Calculated properties

- (11$\bar{2}$0) 4H-SiC with a nitrided SiO$_2$ dielectric, Si atom (bonded to 4 O at 1.60 to 1.63 Å; 5.6 Å into the amorphous SiO2 from the interface) in a stack: HSE06 ΔSCF (remark: atoms' shifts narrowly missed their lab check; one small model of the interface; the frozen core made Si's shifts 12% too large in test molecules; includes this model's interface dipole) Si 2p XPS peak shift toward higher binding energy from the average position inside the 4H-SiC 2.76 eV
- the gas-phase ion-pair formation e⁻ + TiHF2 → TiF2⁺ + H⁻ + e⁻: r²SCAN-D4//ωB97X-D3(BJ) (remark: not checked against measurements) E$_{th}$ (thermochemical, 0 K) 9.95 eV
- Si-doped t-HfO$_2$ (P42/nmc) with 6.25% cation substitution and 1.56% of O sites vacant, the vacancies left uncompensated, no applied stress, one SQS realization with cell contents Hf$_{30}$Si$_2$O$_{63}$: r²SCAN+rVV10 (remark: this method missed its lab check; the tetragonal cell is distorted, and is tetragonal only on average) energy above the polar orthorhombic phase (Pca2_1) -5.7 meV per formula unit
- AlN, aluminum antisite on the nitrogen site, charge +2, atom: N with 5 Al at 1.92 to 2.08 Å, 2.1 Å from the defect: PBEsol ΔSCF on r²SCAN geometries (remark: such values missed their lab check) E$_B$(N 1s) − E$_B$(N 1s, perfect crystal) 1.78 eV
- gas-phase abstraction reaction of H atoms with TiF$_4$ to give TiF$_3$ and HF: PW6B95-D3(BJ)//ωB97X-D3(BJ) (remark: the same calculation in ωB97M-V missed its lab check on transition metals' reaction enthalpies) reaction enthalpy ΔH$_r$ (298 K) -21.9 kJ mol⁻¹
- OH-terminated α-quartz SiO$_2$(0001) (geminal silanols, 9.7 OH/nm²), etch step (*O)2SiF2 + H2O(g) + H2O(g) → (*O)SiF2(OH) + *OH + H2O(g) (H2O breaking the Si-O back bond, with a second H2O as the proton's relay), cell area 1.44 nm²: r²SCAN+rVV10 lower limit of the transition-state imaginary vibrational frequency 238 cm⁻¹
- Σ31 (651)[-111] symmetric tilt grain boundary in CsCl-type RhAl: r²SCAN minimum Al-Al internuclear distance 2.71 Å, minimum Al-Rh distance 2.40 Å, minimum Rh-Rh internuclear distance 2.78 Å
- amorphous oxide with a metal composition of In:Ga:Zn = 5:1:6, In atom (bonded to 5 O; 3.76 Å from the defect) at an O vacancy holding one H (charge -1; as H on metal; the missing O was bonded to 2 In and 2 Zn; nearest metals Zn at 2.0 Å, Zn at 2.1 Å, In at 2.1 Å, In at 2.3 Å and In at 3.7 Å): r²SCAN (remark: such values missed their lab check, which had only other elements; a learned potential made the glass; metals trap two of the electrons, and in HSE06 such forms are almost never as stable as charge +1; includes a lasting rearrangement of the glass) ¹¹⁵In quadrupole coupling C_Q (eQV_zz/h) -233 MHz, EFG tensor asymmetry 0.56
- the fourth transition state in the aqueous cleavage of the Si-O bond of SiF3-OSi(OH)2F (a cluster model of SiO2) by acid hydrolysis with H3O⁺, 3 further explicit waters, etchant at 1 mol/L, associative path; at this point: Si-O breaks: B3LYP-D4/C-PCM Si–O_LG distance (LG: leaving group) 2.423 Å, modulus of the imaginary frequency ω$_i$ 35 cm⁻¹
- Al(C$_2$H$_5$)$_3$Cl* decomposition to Al(C$_2$H$_5$)$_2$Cl* + C$_2$H$_5$* on an Al-terminated γ-TiAl(110) slab: rev-vdW-DF2 (remark: this method puts whole depositions too far uphill) reaction energy at infinite separation of the adsorbed species -0.45 eV
- the (22-43) twin boundary in WC-type TaN: PBEsol (remark: not checked against measurements) specific grain boundary energy 3.470 J m-2
- the reaction cyclo[CH(O)CHCHCHCH]* → CHCHCHCHCHO* on Co(0001): harmonic transition-state theory on rev-vdW-DF2 (remark: this method missed its lab check on barriers) log₁₀ of the forward rate constant k$_f$ (s⁻¹) at 200 °C 8.6, log₁₀ of the forward rate constant k$_f$ (s⁻¹) at 300 °C 9.4, log₁₀ of the forward rate constant k$_f$ (s⁻¹) at 400 °C 9.9, log10(k_−1/s⁻¹), reverse step, T = 300 °C 6.2